DFT results

Calculations on Ti substituting for Cu at the (211) twin boundary in θ-CuAl2 (with 2.71 solute atoms per square nanometre) with r2SCAN meta-GGA (remark: may include another fault beside the boundary; a lower, rearranged form isn't counted; the solute changed the boundary's structure) yield a nearest-neighbour Ti–Al spacing (minimum) of 2.45 Å, a nearest-neighbour Ti–Cu spacing (minimum) of 2.47 Å and a solute-induced expansion normal to the boundary (relative to the clean boundary) of 0.03 Å. Calculations on Ti at the Σ11 (113)[1-10] STGB of Al (fcc) (substitutional at Al site, 1.08 solute atoms/nm²) with r2SCAN meta-GGA yield a nearest-neighbour Ti–Al spacing (minimum) of 2.77 Å and a solute-induced expansion normal to the boundary (relative to the clean boundary) of 0.00 Å.